Calculated properties

Task: estimate the optB88-vdW result for Nb₃SiN (Cmcm, #63).
Answer: computed energy band gap 0.00 eV

Task: estimate the r²SCAN result for Hf₅MnSb₂ (I4/mcm, #140).
Answer: computed energy band gap 0.00 eV